Simulation summary

formula & symmetry & system & theory & remark & Voronoi atomic spin population ρ [electrons] \\
\hline
diamond cubic Si & Fd-3m & Ni on Si's site, charge -1, spin 1/2, about Cs symmetry, nucleus: Si with 1 Ni at 2.23 Å and 3 Si at 2.31 to 2.40 Å, 2.23 Å from the atom with the most spin & PBEsol on HSE06 geometries & not the lowest state that a search found; the ground state is unsure & 0.013 \\